crystal; case; functional; remark; result
α-cristobalite SiO2(101) with 4.9 single silanols per nm²; "C atom (in a molecule with no bond to the surface; bonded to H, O and C) of intact adsorbed MeCHO, coverage 0.61 per nm²"; r2SCAN ΔSCF on r2SCAN+rVV10 geometries; "not checked against measurements; at best metastable, as a reacted form is lower; less sure, as electrons probably drifted into a level that the hole pulls down"; "core-level C 1s binding-energy shift (relative to C bonded to H, O and C in gaseous MeCHO) 0.26 eV; final-state (screening) part of the C 1s shift (relative to C bonded to H, O and C in gaseous MeCHO) -1.08 eV"
clean Ru(0001); "C atom (bonded to H, 2 C and Ru, and to Ru of the surface; one of 2 alike) of intact adsorbed Ru(EtCp)2, coverage 0.99 per nm²"; RPBE ΔSCF on r2SCAN+rVV10 geometries; "not checked against measurements; at best metastable, as a reacted form is lower"; shift in carbon 1s binding energy from that of carbon bonded to H, 2 C and Ru in gaseous bis(ethylcyclopentadienyl)ruthenium, 1.43, 1.43 and 2.18 Å from its non-hydrogen neighbors, once the adsorbate-free surface's work function is added 0.07 eV